Calculated properties

According to MS2, CoGe [No. 166] has a net magnetization of 0.45 Bohr magnetons per atom. At the GGA-PBEsol level, Cs2CuMnCl6 [I4/mmm] shows a net magnetization of 0.40 Bohr magnetons per atom. According to r²SCAN, Fe₃Pd₄Ni [No. 139] has a net magnetization of 1.45 Bohr magnetons per atom. At the r²SCAN level, Ti₂Nb₂Mo₂CoCu [No. 115] shows a net magnetization of 0.14 Bohr magnetons per atom. According to r²SCAN, a (100) slab of Mn₂Ga₅ [No. 127] (thickness t = 4.3 Å) has a net magnetization of 1.08 Bohr magnetons per atom. At the r2SCAN+rVV10 level, a (11-20) slab of MgSc₂MnO₆ [No. 148] (thickness t = 10.5 Å) shows a net magnetization of 0.30 Bohr magnetons per atom. At the GGA-PBEsol level, K₂VBr₆ [No. 12] shows a net magnetization of 0.11 Bohr magnetons per atom. At the HISS level, NaTl₂CrCl₆ [No. 164] shows a net magnetization of 0.30 Bohr magnetons per atom. According to BEEF-vdW, a 2D sheet of WMoVSe₆ [No. 8] (1 layer thick) has a net magnetization of 0.11 Bohr magnetons per atom. According to TM, a (110) film of Nb4VC5 (about 9 Å thick ({321} on the underlying cubic axes), with Cr for the outermost Nb) has a net magnetization of 0.08 Bohr magnetons per atom. According to r²SCAN, Ba2SrMnO6 [Fm-3m] has a net magnetization of 0.10 Bohr magnetons per atom. According to HSE, a (10-10) slab of Fe₅Si [No. 164] (thickness t = 6.8 Å) has a net magnetization of 2.35 Bohr magnetons per atom. According to rVV10, a 2D sheet of MnTe₂S₆ [No. 12] (2 layers thick) has a net magnetization of 0.33 Bohr magnetons per atom. At the GGA-PBEsol level, CeIr₂Sn₂ [No. 129] shows a net magnetization of 0.14 Bohr magnetons per atom. According to HISS, the (100) surface of Nb2MnSi2 [P4/mbm] (12.6 Å film) (remark: not the ground state) has a net magnetization of 0.64 Bohr magnetons per atom. According to WC, a (11-20) slab of Co₃Al₄ [No. 160] (thickness t = 4.1 Å) has a net magnetization of 0.56 Bohr magnetons per atom. At the HSE level, a film with its surfaces parallel to the (11-20) planes of FrCrSe₂ (thickness: approx. 8 Å, indexing: ordered cell) shows a net magnetization of 0.75 Bohr magnetons per atom. According to DFT-LDA, Mn6BSi2 [P-62m] has a net magnetization of 0.79 Bohr magnetons per atom. According to GGA-PBEsol, a film with its surfaces parallel to the (101) planes of Ti₃RuZn₂ (approximately 9 Å thick, {310} in cubic notation, with hafnium replacing the outermost titanium) has a net magnetization of 0.06 Bohr magnetons per atom. At the r2SCAN+rVV10 level, a (110) slab of Tl₂ReCl₂Br₄ [No. 12] (thickness t = 11.5 Å) (remark: not the ground state) shows a net magnetization of 0.33 Bohr magnetons per atom. According to GGA-PBEsol, a (0001) slab of Fe₃Co₄Ge₂ [No. 164] (thickness t = 7.4 Å) has a net magnetization of 1.54 Bohr magnetons per atom. According to GGA-PBEsol, Fe₄Pt₃Ni₂ [No. 12] has a net magnetization of 1.48 Bohr magnetons per atom. At the HSE level, Sr₂Bi₂NiTe₂O₁₂ [No. 148] shows a net magnetization of 0.11 Bohr magnetons per atom. At the DFT-LDA level, a (100) slab of Sr₂CoWO₆ [No. 87] (thickness t = 8.3 Å) (remark: not the ground state) shows a net magnetization of 0.30 Bohr magnetons per atom.